Calculated properties

According to r²SCAN, lithium orthoarsenate (#139) has a mean electron effective mass of 0.98 electron masses.
According to PET-OMAD-S (machine-learned potential), MoWS₆ (#123) has a volume of 24.9 Å³ per atom.
At the HSE06@PBE level, Y2TaNbO8 (C2) shows a theoretical band gap of 5.64 eV.
According to PET-MAD-S 1.6 (machine-learned potential), ZnMgTe₂ (#115) (+1% (001) biaxial strain) has a volume of 31.3 Å³ per atom.
According to PBE+D3(BJ), SnCdCa₂F₈ (#99) has a volume of 15.0 Å³ per atom.
According to PBE+D4, AuLiSe₂ (#15) has a volume of 20.3 Å³ per atom.
According to PBEsol, AlB₂N₃ (#194) (remark: doubtful) has a hole mass (harmonic mean over directions) of 2.254 m_e.
According to r2SCAN+rVV10, Ga₃Nd (#221) (-1.6% (001) biaxial strain) has a density of states within about 0.4 eV of the Fermi level of 0.663 states/eV per atom.